First-principles data

DFT-r2SCAN run on TaNbV4 (F-43m) finished: crystal density = 8.81 g cm⁻³, signed distance to the hull of all other phases (positive above) = 15 meV per atom, cohesion energy = 5.57 eV per atom, D(E_F) = 1.76 per eV per atom
DFT-r2SCAN run on La3RhO7 (No. 63) finished: crystal density = 6.64 g cm⁻³, signed distance to the hull of all other phases (positive above) = 23 meV per atom, cohesion energy = 6.19 eV per atom